First-principles data

According to DFT (r2SCAN), the (11-20) surface of CoAgAl2 (P-3m1) (8.5 Å film) has a work function Φ of 4.23 eV.
At the DFT (PBEsol) level, the (101) facet of hafnium palladium hydride (Hf2PdH2) (I4/mmm) (slab thickness = 12.2 Å) shows a work function Φ of 3.78 eV.
At the DFT (PBEsol) level, the (010) facet of La2CoAg intermetallic (P21/m) (slab thickness = 4.5 Å) shows a work function Φ of 2.74 eV.
According to DFT (r2SCAN), the (110) facet of La2Ni2Au intermetallic (Cmmm) (slab thickness = 11.3 Å) has a work function Φ of 2.59 eV.
According to vdW-DF-cx, the (010) facet of palladium telluride (Pd4Te) (Fdd2) (slab thickness = 9.9 Å) has a work function Φ of 4.54 eV.
According to DFT (PBEsol), the (100) surface of Rh5Pt2 (I4/mmm) (6.7 Å film) has a work function Φ of 4.85 eV.
According to HSE12s, the (100) facet of Ba8Ca intermetallic (I4/mmm) (slab thickness = 6.4 Å) has a work function Φ of 2.34 eV.
At the HSE12s level, the (100) facet of HfAu4Ga intermetallic (Cmmm) (slab thickness = 9.8 Å) shows a work function Φ of 4.92 eV.
At the hybrid DFT (HSE06) level, the (100) surface of TaWN (P4/nmm) (4.6 Å film) shows a work function Φ of 4.18 eV.
At the DFT (r2SCAN) level, the (11-20) surface of TaWMo4Al2 (R-3m) (11.1 Å film) shows a work function Φ of 4.59 eV.
At the DFT (r2SCAN) level, the (0001) facet of silver telluride (Ag3Te) (P63/mmc) (slab thickness = 7.1 Å) shows a work function Φ of 4.12 eV.
At the DFT (r2SCAN) level, the (100) facet of SrAg4 intermetallic (I4/mmm) (slab thickness = 6.4 Å) shows a work function Φ of 3.51 eV.
According to hybrid DFT (HSE06), the (100) facet of lanthanum cobalt germanide (LaCoGe3) (I4mm) (slab thickness = 4.3 Å) has a work function Φ of 4.18 eV.
At the DFT (r2SCAN) level, a (110) film of GdHg intermetallic (slab thickness of about 13 Å) shows a work function Φ of 3.42 eV.
At the SOGGA level, the (100) facet of Y2Sc2Ge2N (I4/mmm) (slab thickness = 10.6 Å) shows a work function Φ of 3.28 eV.
According to HISS, the (100) facet of iridium copper oxide (Ir2CuO6) (P42/mnm) (slab thickness = 4.5 Å) has a work function Φ of 7.35 eV.
At the optB88-vdW level, the (001) surface of La2PtN2 (I4/mmm) (12.6 Å film) (remark: doubtful) shows a work function Φ of 2.63 eV.
At the DFT (r2SCAN) level, the (11-20) surface of Zr4GaPN2 (P-6m2) (6.6 Å film) shows a work function Φ of 3.05 eV.
At the DFT (PBEsol) level, a (001) film of manganese phosphide (Mn3P) (≈9 Å thick, Mn → Cr substitution at the outermost Mn sites) (remark: doubtful) shows a work function Φ of 4.56 eV.
At the DFT (r2SCAN) level, the (010) facet of Y2IrNi intermetallic (P21/m) (slab thickness = 4.1 Å) shows a work function Φ of 3.24 eV.
At the hybrid DFT (HSE06) level, a (110) film of PtCuAl intermetallic (≈8 Å thick, Cu → Ag substitution at the outermost Cu sites) shows a work function Φ of 4.16 eV.
At the DFT (PBEsol) level, the (100) facet of Mg2In5Bi intermetallic (Pbam) (slab thickness = 13.6 Å) (remark: doubtful: the cells may differ in a second way, such as a distortion that only some of them made, so their differences needn't come from the stated change) shows a work function Φ of 3.91 eV.
According to HSE03, a (101) film of YNi2Cu4 (about 8 Å thick (on the ordered crystal's own axes), with Ag for the outermost Cu) has a work function Φ of 4.41 eV.
At the DFT (LDA) level, the (100) facet of BaCaZn intermetallic (P4/nmm) (slab thickness = 9.6 Å) shows a work function Φ of 1.61 eV.